Compound; Symmetry; System; Theory; Result
NiAs-type MnSe; -; -1% biaxial strain in the (0001) plane; PBE0; highest spin moment of any atom 4.390 μ_B
Fe3Co2Ni; P-3m1; -; EAM (force field); "elastic stiffness coefficient c44 52.95 GPa; isotropic Poisson ratio (VRH) 0.342; longitudinal sound speed in the polycrystalline material 5.439 km/s; vt (polycrystal) 2.667 km/s; elastic Debye temperature θD 396.0 K"